DFT results

zinc-blende GaAs [F-43m], B on Ga's site next to interstitial H, charge 0, spin 1/2, about C3v symmetry, nucleus: Ga with 4 As at 2.43 to 2.45 Å, 2.43 Å from the atom with the most spin, mean of 3 alike by PBEsol on HSE06 geometries (remark: the isotropic part lacks core polarization) → ⁶⁹Ga isotropic hyperfine coupling -37.1 MHz, axial hyperfine coupling constant b of ⁶⁹Ga (with A∥ = a + 2b) -0.34 MHz
beta-Ga2O3 [C2/m], Zn–H complex (Zn_Ga–H_i), charge +1, spin 1/2, on the Ga site with 4 O at a mean 1.84 Å, about C1 symmetry, nucleus: Ga with 6 O at 1.92 to 2.06 Å, 2.04 Å from the atom with the most spin by PBEsol on HSE06 geometries (remark: the isotropic part lacks core polarization) → ⁶⁹Ga isotropic hyperfine coupling -41.2 MHz, axial hyperfine coupling constant b of ⁶⁹Ga (with A∥ = a + 2b) -0.27 MHz
wurtzite GaN [P63mc], Mn–F complex (Mn_Ga–F_i), charge +2, spin 1/2, about Cs symmetry, nucleus: Ga with 4 N at 1.90 to 2.03 Å, 3.51 Å from the atom with the most spin by PBEsol on HSE06 geometries (remark: may be spin-contaminated; the isotropic part lacks core polarization) → ⁶⁹Ga isotropic hyperfine coupling 9.76 MHz, axial hyperfine coupling constant b of ⁶⁹Ga (with A∥ = a + 2b) -1.01 MHz
zinc-blende GaP [F-43m], Si–vacancy complex (Si_Ga–V_Ga), charge 0, spin 1, about Cs symmetry, nucleus: Ga with 4 P at 2.35 to 2.38 Å, 2.35 Å from the atom with the most spin, mean of 2 alike by r2SCAN on HSE06 geometries (remark: the isotropic part lacks core polarization; in a test radical the isotropic part was over 25% off the all-electron value) → ⁶⁹Ga isotropic hyperfine coupling -21.0 MHz, axial hyperfine coupling constant b of ⁶⁹Ga (with A∥ = a + 2b) 1.54 MHz
InGaZnO4 [P2/m], Al–Li complex (Al_Zn–Li_Zn), Ga and Zn ordered in rows, charge +1, spin 1/2, about C1 symmetry, nucleus: Ga with 4 O at 1.84 to 1.89 Å, 2.63 Å from the atom with the most spin by DD-PBE0 on HSE06 geometries (remark: the isotropic part lacks core polarization) → ⁶⁹Ga isotropic hyperfine coupling -41.8 MHz, axial hyperfine coupling constant b of ⁶⁹Ga (with A∥ = a + 2b) -0.65 MHz